Rb2KNb3O9 (P3m1); DFT (LDA) (remark: doubtful: it includes the strain energy of another functional's geometry); formation energy from the elements -2.9 eV/atom
cubic MoPdTiZr (F-43m); r2SCAN+SOC (remark: doubtful: it includes the strain energy of another functional's geometry); formation energy from the elements -0.3 eV/atom
orthorhombic Al2B2Ru3 (Cmmm); DFT (r2SCAN); formation energy from the elements -0.5 eV/atom
cubic BiRhS (P2_13); DFT (r2SCAN); formation energy from the elements -0.5 eV/atom
GaBAl3N5 (Cm); PBEsol+D3 (remark: doubtful: it includes the strain energy of another functional's geometry); formation energy from the elements -1.3 eV/atom
HfRhNiSn (F-43m); OFR2 (remark: doubtful: it includes the strain energy of another functional's geometry); formation energy from the elements -0.6 eV/atom
tetragonal Al2CoRu2 (I4/mmm); DFT-PBEsol; formation energy from the elements -0.2 eV/atom
orthorhombic ClIO4Pb2Sb2 (Amm2); DFT-PBEsol; formation energy from the elements -1.3 eV/atom
GaAlSeS (P3m1), sheet, 1 layer; DFT (LDA); formation energy from the elements -0.7 eV/atom
PbSn4Se5 (C2/m); DFT (LDA) (remark: doubtful: it includes the strain energy of another functional's geometry); formation energy from the elements -0.5 eV/atom
monoclinic PtS2Se4SnZr (Cm); r2SCAN+rVV10; formation energy from the elements -0.8 eV/atom
tetragonal AlGe4Hf2 (P-4m2); DFT-PBEsol; formation energy from the elements -0.4 eV/atom